DFT results

Q: What does r2SCAN+rVV10 give for the reaction O-H* + MoO2Cl2 → O-MoO2Cl* + HCl at a full inhibitor layer of (3-aminopropyl)triethoxysilane (bound by APTES + H* → SiC7H18NO2* + C2H6O; 1.4 per nm²) on OH-terminated amorphous SiO2 (4.1 OH nm⁻²) (slab cell with a surface area of 1.45 nm²) (remark: an unconfirmed saddle; one patch of a glass that a learned potential made; the slab has a lower form)?
A: The Bader charge of the reacting Mo atom at the transition state is 2.62 e and the Bader charge of the reacting Cl atom at the transition state is -0.65 e.